Calculated properties

According to r2SCAN+rVV10, a sheet of SbBiSeTe2 (two layers, turned 180°, Te over Te) (remark: doubtful) has an ionisation energy of 5.16 eV.
According to HSE, a 2D form of Cr2Se2Te (remark: doubtful) has an ionisation energy of 5.63 eV.
According to r2SCAN+D3(BJ)-ATM, a sheet of InGaSTe (remark: doubtful) has an ionisation energy of 5.55 eV.
According to HSE06@PBE, a 2D form of InGaTe2 (two layers, turned 180°, Te over In) (remark: doubtful) has an ionisation energy of 5.29 eV.
According to r²SCAN, a 2D form of Ga2SeS (two layers, turned 180°, Se over Ga) (remark: doubtful) has an ionisation energy of 6.19 eV.
At the DFT-LDA level, a 2D form of MoSe2 (two layers, turned 180°, Se over Se) shows an ionisation energy of 5.57 eV.
According to rev-vdW-DF2, a 2D form of MoTe2 has an ionisation energy of 5.10 eV.
According to r2SCAN+D3(BJ), a 2D form of BiSbTe3 (remark: doubtful) has an ionisation energy of 5.23 eV.
According to PBE0@PBE, a 2D form of Bi2Se2Te (two layers, parallel, Se over Se) has an ionisation energy of 6.26 eV.
According to r2SCAN+rVV10, a sheet of In2SeS (remark: doubtful) has an ionisation energy of 6.58 eV.
At the PBE+D3(BJ) level, a 2D form of InGaS2 (two layers, parallel, S over S) (remark: doubtful) shows an ionisation energy of 6.42 eV.
At the PBE+D3(BJ) level, a sheet of WSe2 (two layers, turned 180°, Se over Se) shows an ionisation energy of 5.07 eV.
At the HSE06@PBE level, a 2D form of Bi2S3 (two layers, parallel, S over a deeper S) shows an ionisation energy of 6.54 eV.
According to MS2, a sheet of CdCl2 (two layers, turned 180°, Cl over Cl) has an ionisation energy of 8.26 eV.
According to rev-vdW-DF2, a 2D form of SnSb2Te4 has an ionisation energy of 5.11 eV.
According to HSE03, a 2D form of MoS2 (two layers, parallel, S over S) has an ionisation energy of 6.03 eV.